Ti2AlC in P63/mmc, W migration by the interstitial mechanism | optB86b-vdW on r2SCAN geometries (remark: not checked against measurements; a lower, disordered structure isn't counted; a lower path may be missing) | E_m in the (001) plane 0.33 eV | upper bound on the migration barrier for three-dimensional diffusion 6.29 eV | solution energy at the highest saddle point, relative to bulk W 2.90 eV | interstitial migration energy E_m along a path that never takes a substitutional site 0.30 eV